Within MACE-MPA-0 (machine-learned potential), a neutral Hg vacancy (site 2 of 2) in Cd2HgS3 in Cm (36-atom cell, from the pure elements) is found to have a ΔEf of 1.7 eV.
A Ga substitutional on B (Ga_B) in ThRh2B2C in I4/mmm (1 in 10) was studied in SevenNet-l3i5 (machine-learned potential), where its substitutional energy equals 1.6 eV.
RuPtNi3Al5 in P4mm was studied in vdW-DF2, where its D(E) averaged from about 0.2 eV below to about 0.2 eV above EF equals 0.398 states/eV per atom.
A Bi substitutional on Cd (Bi_Cd) in CdGe2O5 in P-1 (1 in 4) was studied in r²SCAN+rVV10, where its calculated widest band gap in the vicinity of the Fermi level equals 2.751 eV and its calculated HOMO-LUMO energy gap ΔEHL equals 0.000 eV.
Within DFT-r2SCAN, the (001) surface of Ir6NiGa5 in Immm (19.1 Å film) is found to have a D(E) averaged from about 0.2 eV below to about 0.2 eV above EF of 0.376 states/eV per atom, a spin polarization near the Fermi level of -25.01 % and a max. atomic spin moment ms of 1.077 μ_B.
A neutral Sc-on-Ir antisite (Sc_Ir) in Sc2IrO6 in P42/mnm (36-atom cell) was studied in DFT-PBEsol (remark: doubtful: the average over energy may be far from the value at the Fermi level itself, and can even change the other way), where its D(E) averaged from about 0.4 eV below to about 0.4 eV above EF equals 0.503 states/eV per atom.
Within DFT-r2SCAN, LaScLu2S6 in Pmn21 is found to have a crystallographic density Dx of 5.269 g/cm³, a mean nearest-neighbour (NN) spacing of 2.641 Å, a lattice parameter a of 9.821 Å, a b of 7.116 Å, a c of 6.548 Å and an average distance between La and its 6 nearest neighbours of 2.965 Å.
Within DFT-PBEsol, Bi substituting for Sb in La3Mn2Sb3O14 in R-3m (1 in 6) (remark: doubtful: this method may have relaxed the cell to another structure than the given one) is found to have a max. atomic spin moment ms of 4.043 μ_B.
The (100) surface of Pb4CdTe5 in C2/m (11.6 Å film) was studied in HISS (remark: doubtful: it includes the strain energy of another functional's geometry), where its E_surf equals 0.4 J m⁻².
Within DFT-HSE06, ordered Al0.5In0.5Bi2Se4 in P2/m is found to have a D(E) averaged from about 0.4 eV below to about 0.4 eV above EF of 0.344 states/eV per atom.
The (010) surface plane of ZrTi4Ir in C2/m (9.0 Å film) was studied in r²SCAN+SOC (remark: doubtful: it includes the strain energy of another functional's geometry), where its E_surf equals 1.9 J m⁻².
A (100)-oriented slab of V3Mo (about 9 Å thick ({100} on the underlying cubic axes), with Nb for the outermost V) was studied in DFT-PBEsol, where its D(E) averaged from about 0.2 eV below to about 0.2 eV above EF equals 1.185 states/eV per atom.
Zn2GeO4 (zinc germanate) in I-42d was studied in DFT-HSE06, where its heat of formation equals -1.7 eV per atom.
Within rVV10, a freestanding sheet of PdF4 (palladium tetrafluoride) in Cmce (2 layers) is found to have a work function of 9.4 eV.
Within PET-OMat-S+D3(BJ) (machine-learned potential), a neutral Al-on-Ga antisite (Al_Ga) (site 3 of 6) in ordered Ga0.75Al0.25As in P3m1 (48-atom cell, from the pure elements) is found to have a ΔEf of -0.2 eV.
Within r²SCAN+D3(BJ), SnVPtS6 in Cm is found to have a max. atomic spin moment ms of 1.233 μ_B.